First-principles data

crystal	functional	remark	V_doped − V_undoped [Å3]	energy remaining after the dopant is removed [eV]	magnitude of the residual volume change after removing the dopant [Å3]
Sn_Si at the a-Ti0.50Si0.50/Si contact (plane 3, site 1, 4 Si neighbours, sample 17)	r2SCAN meta-GGA	-	8.43	0.00032	0.074
substitutional Al on Ge site 4, coordinated by 1 Ti, 1 Ge and 3 Si, in atomic layer 3 of the Si0.5Ge0.5/amorphous Ti0.33(Si,Ge)0.67 interface (sample 4)	r2SCAN meta-GGA	-	1.37	0.00049	0.13
C_Si at the a-Ti0.50Si0.50/Si contact (plane 3, site 3, 4 Si neighbours, sample 7)	r2SCAN meta-GGA	-	-13.0	0.016	2.2
As_Si at the a-Pt0.50Si0.50/Si contact (plane 3, site 1, 4 Si neighbours, sample 3)	r2SCAN meta-GGA	-	1.89	0.0011	0.10
a-Ti0.50Si0.50/Si (wide contact sample 3, dopant: Al_Si, plane 4, site 3, NN: 4 Si)	r2SCAN meta-GGA	-	1.64	0.00086	0.092
wide sample 4 of the junction between Si0.5Ge0.5 and amorphous Ti0.50(Si,Ge)0.50 with In in place of Si in atomic plane 1 (site 5, coordination 4 Ti + 2 Si)	r2SCAN meta-GGA	-	8.67	0.00075	0.11
Sn for Si in plane 2 (site 1, with 4 Si as neighbours) at a contact of amorphous Ni0.50Si0.50 on Si, sample 4	r2SCAN meta-GGA	-	6.25	0.00073	0.17
Sb for Si in plane 3 (site 1, with 4 Si as neighbours) at a contact of amorphous Ti0.50Si0.50 on Si, sample 14	r2SCAN meta-GGA	the film changed	20.1	-0.086	4.3
P for Ge in the film (site 5, with 3 Ti and 2 Si as neighbours) at a contact of amorphous Ti0.33(Si,Ge)0.67 on Si0.5Ge0.5, sample 3	r2SCAN meta-GGA	-	-2.53	2e-05	0.094
B_Si at the a-Ti0.50Si0.50/Si contact (plane 5, site 2, 4 Si neighbours, sample 20)	r2SCAN meta-GGA	-	-11.1	0.00028	0.13
substitutional Se on Si site 1 (1 Ge and 3 Si neighbors) in layer 2 of the a-Ti0.33(Si,Ge)0.67/Si0.5Ge0.5 interface (sample 4)	r2SCAN meta-GGA	-	11.5	0.00095	0.13
a-Ti0.50Si0.50/Si (wide contact sample 3, dopant: Ga_Si, plane 5, site 3, NN: 4 Si)	r2SCAN meta-GGA	-	2.09	-0.00026	0.16
P_Si at the a-Co0.50Si0.50/Si contact (sample 1, plane 1, site 3, neighbours: 4 Co, 2 Si)	r2SCAN meta-GGA	-	-0.881	0.00040	0.025
B_Si at the a-Co0.50Si0.50/Si contact (plane 4, site 1, 4 Si neighbours, sample 3)	r2SCAN meta-GGA	-	-10.4	-0.021	0.81
P for Ge in plane 3 (site 1, with 4 Ge as neighbours) at a contact of amorphous Ni0.50Ge0.50 on Ge, sample 3	r2SCAN meta-GGA	-	-1.62	0.00014	0.37
Sn for Si in plane 1 (site 1, with 1 Mo and 4 Si as neighbours) at a contact of amorphous Mo0.33Si0.67 on Si, sample 2	r2SCAN meta-GGA	-	9.47	0.0032	0.48
B for Ge in plane 1 (site 2, with 3 Ti, 2 Ge and 1 Si as neighbours) at a contact of amorphous Ti0.50(Si,Ge)0.50 on Si0.5Ge0.5, sample 2	r2SCAN meta-GGA	-	-15.3	0.0018	0.74
substitutional Ga on Si site 1 (2 Ge and 2 Si neighbors) in layer 2 of the a-Ti0.33(Si,Ge)0.67/Si0.5Ge0.5 interface (sample 3)	r2SCAN meta-GGA	-	1.58	0.00088	0.27
As_Si at the a-Ti0.50Si0.50/Si contact (sample 10, plane 1, site 2, neighbours: 2 Ti, 2 Si)	r2SCAN meta-GGA	-	-1.82	0.00082	0.0051
a-Ti0.50Si0.50/Si (wide contact sample 1, dopant: P_Si, plane 5, site 8, NN: 4 Si)	r2SCAN meta-GGA	-	-3.51	0.00041	0.17
Sb_Si at the a-Mo0.33Si0.67/Si contact (plane 3, site 4, 4 Si neighbours, sample 2)	r2SCAN meta-GGA	-	8.64	0.022	0.79
C in a void of the film (site 2, with 3 Ti, 1 Ge and 4 Si as neighbours) at a contact of amorphous Ti0.50(Si,Ge)0.50 on Si0.5Ge0.5, sample 16	r2SCAN meta-GGA	-	14.0	0.093	7.7
a-Ti0.50Si0.50/Si contact sample 1 with interstitial Se in the film (site 2, neighbors: 2 Ti, 6 Si)	r2SCAN meta-GGA	-	13.1	0.00080	0.25
substitutional Sb on Ge site 3 of plane 4, with 1 Ge and 3 Si nearest neighbors, in sample 4 of an amorphous Ti0.50(Si,Ge)0.50 contact to Si0.5Ge0.5	r2SCAN meta-GGA	-	9.27	0.00013	0.97